orthorhombic Gd2TiO5, face: (1 0 1); r²SCAN+rVV10; γ_(101) for the most stable termination 1.32 J/m2
TiNb3O6 [R-3], face: (1 0 1); r2SCAN; γ_(101) for the most stable termination 0.92 J/m2